First-principles data

According to r2SCAN-D4/SMD//B3LYP-D4, H3O⁺-mediated Ga–N bond hydrolysis in GaF2(H2O)–NHGa(OH)2(H2O) (GaN cluster model) in aqueous solution (with 3 extra water molecules treated explicitly, 1 mol L⁻¹ etchant, via hydrolysis) (remark: this method missed its lab check; the metal has fewer neighbors than in many solids, so may react far more easily than its film; the metal may hold too few waters; ωB97M-V's barriers on metals are below measured ones; forms with a further bridge, which can be much lower, were left out) has a ΔG‡(25 °C, largest rise from reactants or any earlier minimum) of 77.4 kJ mol⁻¹ and a log10 of the per-bond transition state theory rate in s⁻¹ at 25 °C in 1 M etchant of -0.8.

According to r2SCAN+rVV10, monoclinic (P21/c) Hf0.5Zr0.5O2 with La on 6.25% of the cation sites, Gd on 6.25% of the cation sites and compensating vacancies on 3.12% of the O sites (stress-free, one quasi-random Hf14Zr14La2Gd2O62 cell) (remark: not checked against measurements) has an energy relative to the polar orthorhombic Pca2_1 phase of -5.4 meV per formula unit.

At the LAK on r2SCAN geometries level, an O atom (bonded to 1 In, 2 Ga and 1 Zn at 1.88 to 2.33 Å) in amorphous In-Ga-Zn oxide (In:Ga:Zn = 2:3:1) (defect-free, quenched sample 6) (remark: such values missed their lab check; a learned potential made the glass) shows an oxygen-17 quadrupolar coupling C_Q of 3.79 MHz.

At the r2SCAN+rVV10 level, a bilayer of GaSe-type Ga2SeTe (Se-Ga-Ga-Te from the bottom) on GaSe-type Ga2SeTe (Te-Ga-Ga-Se from the bottom) in AbbA AbbA stacking (sites lettered from the bottom, anions in capitals) (remark: not checked against measurements) shows a relative stacking energy (AbbA BccB set to zero) of 80.30 meV per unit cell and an interlayer gap Δz between the interfacial atomic planes of 3.994 angstrom.

According to DFT-r2SCAN, N diffusion along the coincidence interface of Mo(110) with bcc Ta(110) (9:8 surface cells in registry, relative rotation 19.5°, tantalum strained by 1.1% and 1.1%) (remark: this method missed its lab check; an idealized interface; metastable, as the host can rebuild around the defect; the defect probably lies lower away from the interface; an atom of the conductor has entered the other material) has an E_m of interstitial N along [-111] of 1.47 eV and an E_m of interstitial N along [1-12] of 1.51 eV.

At the r2SCAN+rVV10 level, an N atom (bonded to 2 C and Si) of intact adsorbed SiMe2(NMe2)2 on ZnO(10-10) (wurtzite), fluorinated, 11.9 F per square nanometre (adsorption density 0.75 nm⁻²) (remark: the surface is metastable, as it has a lower form; a bond of the surface opens) shows a d_min(N–C) of 1.47 angstrom, a longest N–C bond of 1.48 angstrom, a bond distance R(N–Si) of 1.77 angstrom and a z coordinate relative to the highest non-hydrogen atom of the slab without adsorbate of 1.4 angstrom.

According to rev-vdW-DF2, the elementary step MoOCl4* → MoCl4* + O* on CH3-covered Mo(321) with 7.2 preadsorbed CH3 per nm² (surface cell area 1.11 nm²) (remark: this method missed its lab check on clean surfaces' barriers; the barrier may be too high, as the path starts above the reactants' lowest state; the layer rearranges into a higher form than its reference, and a lower one may exist; the search may have missed a lower arrangement of the layer; the clean surface's value is doubtful) has a transition-state destabilisation relative to the clean surface, both energies referenced to the gas (positive = less stable) of 4.79 eV.

At the DFT-r2SCAN level, an O atom (bonded to 2 In, 1 Ga and 1 Zn; 3.31 Å from the defect) at interstitial H (charge -1; as a hydroxyl; nearest metals Zn at 2.4 Å, Zn at 2.5 Å, In at 2.7 Å, In at 2.9 Å and In at 3.0 Å) in amorphous In-Ga-Zn oxide (In:Ga:Zn = 2:1:2) (remark: not checked against measurements; a learned potential made the glass; it may ionize in a larger cell; metals trap two of the electrons, and in HSE06 such forms are almost never as stable as charge +1; includes a lasting rearrangement of the glass; without the cell's charged background, about 0.2 eV higher per unit of positive charge; with the core hole its sign may differ) shows an initial-state ΔBE(O 1s) vs. the O mean in the defect-free film of -0.03 eV and an initial-state O 1s core-level shift (CLS) from the same atom's binding energy in the pristine structure of -0.05 eV.

According to RPBE//rev-vdW-DF2, the step 1,3-cyclohexadiene* → cyclo[CH2CHCHCHCHCH]* + H* on Rh(111) bearing a precoverage of 6.0 Cl atoms per nm² (1.01 nm² cell, chd: 1,3-cyclohexadiene) (remark: the layer rearranges into a higher form than its reference, and a lower one may exist; the reactant is unbound in this method, so this means little) has a transition-state energy relative to the adsorbed reactant of 0.43 eV.

According to r2SCAN+rVV10, the reaction O-H* + GaMe3 → O-GaMe2* + CH4 (first ligand exchange) on hydroxylated monoclinic HfO2(-111) surface bearing 2.3 terminal OH and 2.3 bridging OH per nm² (1.31 nm² supercell) (remark: not checked against measurements; includes a rearrangement of the surface; other bonds change too) has an adsorption energy E_ads of the reactant (negative = exothermic) of -1.36 eV.

According to r2SCAN+rVV10, monoclinic (P21/c) HfO2 with Y on 6.25% of the cation sites and Nb on 6.25% of the cation sites (clamped to the polar phase's (001) plane at -2% biaxial strain, in its own lowest orientation, one quasi-random Hf28Y2Nb2O64 cell) (remark: not checked against measurements) has a total energy difference with respect to the Pca2_1 ferroelectric film of -27.9 meV per formula unit.

At the B3LYP-D4/C-PCM with no outer waters level, [Ta(C6H5O3)(OH)4] in water (distorted octahedral, singlet, ligand bound by 1 carbonyl O and 1 phenolic O; ligand, in any protonation state: maltolate) shows a Ta–O(phenolic) bond length of 2.069 angstrom, a Ta–O_carbonyl distance to the ligand of 2.210 angstrom, a min. bond length (Ta-OH) of 1.921 angstrom and a greatest tantalum–oxygen distance to coordinated OH⁻ of 1.971 angstrom.

At the HISS level, a nearest-neighbor Pt_Si–F_i pair in c-silicon (net spin moment: 1 μB for charge 0, 0 μB for charge -1, metastable defect configuration for charge -1) (remark: from an extrapolated curve; such barriers missed their lab check, and real ones can be far lower) shows a hole capture barrier E_b (classical, CCD, initial charge state q = -1) of 1.50 eV.

According to DFT-r2SCAN, a Ga atom (bonded to 4 O; 3.25 Å from the defect) at an O vacancy holding one H (charge +1; as H on metal; the missing O was bonded to 1 In and 3 Ga; nearest metals Ga at 1.9 Å, Ga at 2.1 Å, Ga at 2.5 Å, In at 2.5 Å and Ga at 3.2 Å) in amorphous In-Ga-Zn oxide (In:Ga:Zn = 1:4:1) (remark: such values missed their lab check; a learned potential made the glass) has a ⁷¹Ga QCC (C_Q) of 26.2 MHz and an EFG tensor asymmetry of 0.18.

At the DFT-r2SCAN level, an In atom (neighbours O at 2.15, 2.15, 2.16, 2.19, 2.25 and 2.27 Å; nearest metal Ga at 3.24 Å; 3.62 Å from the defect) at an O vacancy with one H 3.4 Å away (charge 0; as H on metal; the missing O was bonded to 3 In and 1 Ga; the metals nearest to the vacant site are In at 1.6 Å, Ga at 2.2 Å, In at 2.3 Å, In at 3.3 Å and Ga at 3.6 Å) in non-crystalline In-Ga oxide of metal composition In:Ga = 1:1 (remark: a learned potential made the glass; this form is never the stable one in HSE06) shows a l = 0 component of the spin population in the atom's PAW augmentation sphere of 0.001 electrons, a p-electron spin moment of the atom within its PAW sphere of 0.001 electrons and a d spin density integrated over the atom's PAW sphere of 0.001 electrons.

According to ωB97M-V//ωB97X-D3(BJ), GeCl4 + GeH2 → GeH2ClGeCl3 (insertion, gas phase) (remark: this method missed its lab check on activation energies) has a singlet TS enthalpy relative to isolated reactants (T = 298 K) of -5.2 kJ mol⁻¹.